First-principles data

InReO₄F₂ (#1) by G0W0 from r²SCAN → calculated difference between the direct and fundamental G0W0 band gaps without excitonic effects 0.20 eV
LaPO4 (I41/amd) by G0W0 from r²SCAN → calculated difference between the direct and fundamental G0W0 band gaps without excitonic effects 0.00 eV